Calculated properties

Within SevenNet-l3i5+D3(BJ) (machine-learned potential), LiSb<sub>3</sub>O<sub>4</sub>Br<sub>2</sub> (Amm2, no. 38) (in the LiSb<sub>3</sub>O<sub>4</sub>Cl<sub>2</sub> lattice) is found to have a compression modulus of 76 GPa. Within MACE-MPA-0 (machine-learned potential), NbRh<sub>5</sub> (Cmmm, no. 65) is found to have a compression modulus of 255 GPa.